First-principles data

According to DD-r²SCAN, the As–vacancy complex (As_Si–Vac_Si) in alpha-quartz SiO2 (most stable configuration of each charge state) (remark: depends on the cell's size; not checked against measurements) has a relaxation volume (charge +1, Fermi level at the valence band top) of -14.2 Å³ and a relaxation volume (charge +1, Fermi level at the conduction band bottom) of 6.5 Å³.
At the HSE06 level, the Ge–Hf complex (Ge_Al–Hf_Al) in α-Al2O3 [R-3c] (most stable configuration of each charge state) (remark: not checked against measurements) shows a relaxation volume (charge -1, Fermi level at the valence band top) of 23.4 Å³ and a relaxation volume (charge -1, Fermi level at the conduction band bottom) of 15.2 Å³.
At the r2SCAN level, the H–vacancy complex (H_i–Vac_Zr) in ZrSi2 [Cmcm] shows a relaxation volume (216-site supercell) of -3.8 Å³, a distance from the defect atom to the nearest Si atom of 1.61 Å, a distance from the H defect atom to the center of the vacant site of 1.82 Å and a Bader charge of the H defect atom of -0.62 e.
According to r2SCAN, vanadium replacing Al in rhombohedral LaAlO3 (most stable configuration of each charge state) (remark: rough, as the host's stress is far from linear; not checked against measurements) has a relaxation volume (charge +1, Fermi level at the valence band top) of 3.6 Å³ and a relaxation volume (charge +1, Fermi level at the conduction band bottom) of 2.6 Å³.
According to r2SCAN, the S–H complex (S_C–H_i) in 4H-SiC (most stable configuration of each charge state) (remark: not checked against measurements) has a relaxation volume (charge +1, Fermi level at the valence band top) of 12.5 Å³, a relaxation volume (charge +1, Fermi level at the conduction band bottom) of 12.8 Å³, a slope of the formation energy with tensile biaxial strain in the (001) plane (charge +1, Fermi level at the valence band top) of -345 meV/%, a slope of the formation energy with tensile strain under uniaxial stress along [100] (charge +1, Fermi level at the valence band top, minimum over orientations) of -140 meV/% and a slope of the formation energy with tensile strain under uniaxial stress along [100] (charge +1, Fermi level at the valence band top, maximum over orientations) of -135 meV/%.
At the r2SCAN level, the S–Zn complex (S_O–Zn_Ga) in β-Ga2O3 (most stable configuration of each charge state) (remark: not checked against measurements) shows a relaxation volume (charge -1, Fermi level at the valence band top) of 13.3 Å³, a relaxation volume (charge -1, Fermi level at the conduction band bottom) of 6.1 Å³, a slope of the formation energy with tensile biaxial strain in the (001) plane (charge -1, Fermi level at the valence band top) of -170 meV/% and a slope of the formation energy with tensile strain under uniaxial stress along [100] (charge -1, Fermi level at the valence band top) of -20 meV/%.
At the r2SCAN level, interstitial Cl in CaF2 [Fm-3m] (in the lowest form on its migration path) (remark: not checked against measurements) shows a relaxation volume (charge +1, Fermi level at the valence band top) of 27.1 Å³ and a relaxation volume (charge +1, Fermi level at the conduction band bottom) of 37.9 Å³.
According to HSE06, the C–Sn complex (C_O–Sn_Hf) in baddeleyite-type HfO2 (most stable configuration of each charge state) (remark: not checked against measurements) has a relaxation volume (charge +2, Fermi level at the valence band top) of 7.4 Å³, a relaxation volume (charge +2, Fermi level at the conduction band bottom) of 7.5 Å³, a slope of the formation energy with tensile biaxial strain in the (001) plane (charge +2, Fermi level at the valence band top) of -66 meV/% and a slope of the formation energy with tensile strain under uniaxial stress along [100] (charge +2, Fermi level at the valence band top) of 108 meV/%.
At the RPBE level, Cd replacing Zr in cubic ZrN (remark: not checked against measurements) shows a relaxation volume of 3.2 Å³, a slope of the formation energy with tensile biaxial strain in the (001) plane of -73 meV/% and a slope of the formation energy with tensile strain under uniaxial stress along [100] of -30 meV/%.
At the r²SCAN (VASP) level, Ga solute atom at an Au lattice site, coherent TB on (111), in Au [Fm-3m] shows a relaxation volume (far from the fault) of -1.4 Å³.
At the HSE06 level, the O–Zr complex (O_N–Zr_Al) in wurtzite AlN [P63mc] (most stable configuration of each charge state) (remark: not checked against measurements) shows a relaxation volume (charge -1, Fermi level at the valence band top) of 13.4 Å³, a relaxation volume (charge -1, Fermi level at the conduction band bottom) of 6.4 Å³, a slope of the formation energy with tensile biaxial strain in the (001) plane (charge -1, Fermi level at the valence band top) of -363 meV/%, a slope of the formation energy with tensile strain under uniaxial stress along [100] (charge -1, Fermi level at the valence band top, minimum over orientations) of -134 meV/% and a slope of the formation energy with tensile strain under uniaxial stress along [100] (charge -1, Fermi level at the valence band top, maximum over orientations) of -127 meV/%.
According to DD-r²SCAN, the Na–Na complex (Na_Zn–Na_Zn) in cubic ZnS (most stable configuration of each charge state) (remark: the pair may not be bound; not checked against measurements) has a relaxation volume (charge -2, Fermi level at the valence band top) of 23.8 Å³, a relaxation volume (charge -2, Fermi level at the conduction band bottom) of 4.0 Å³, a slope of the formation energy with tensile biaxial strain in the (001) plane (charge -2, Fermi level at the valence band top, minimum over orientations) of -104 meV/%, a slope of the formation energy with tensile biaxial strain in the (001) plane (charge -2, Fermi level at the valence band top, maximum over orientations) of -77 meV/%, a slope of the formation energy with tensile strain under uniaxial stress along [110] (charge -2, Fermi level at the valence band top, minimum over orientations) of -53 meV/% and a slope of the formation energy with tensile strain under uniaxial stress along [110] (charge -2, Fermi level at the valence band top, maximum over orientations) of -28 meV/%.